Simulation summary

- AlGaIn₂Sb₂As₂ (Pmm2, #25): LDA heat of formation -0.16 eV/atom